With RPBE, we obtain for interfacial diffusion of Au at the Ir(111)/α-quartz SiO₂(0001) coincidence interface with O termination (13:4 supercell match, relative rotation 13.9°, with the strain (-0.4% and -0.4%) applied to SiO₂) (remark: the same calculation in r2SCAN missed its lab check; an idealized interface) a substitutional Au energy relative to the most stable Au site there of 0.09 eV, an E(Au_Ir + V_Ir pair) − E(most stable Au state there) of 0.00 eV and an energy of the Au interstitial/interstitialcy relative to the lowest-energy Au configuration there of 1.40 eV.